Formula & Space group & System & Theory & VBM depth below vacuum [eV] & experiment \\
\hline
rock salt magnesium telluride(110) surface & - & d_slab = 8.4 Å & r2SCAN & 5.07 & - \\
SrHBr & P4/nmm & (100) surface, 6.3 Å film & r2SCAN & 5.50 & - \\
Ga4AlP5 & Imm2 & (010) surface, 9.7 Å film & HSE06@PBE & 5.90 & - \\
wurtzite GaAs & P63mc & (11-20) surface, 12.0 Å film & HSE06@PBE & 5.36 & GaAs (F-43m): ionisation energy = 5.4 eV (clean surface prepared in UHV, approximate) \\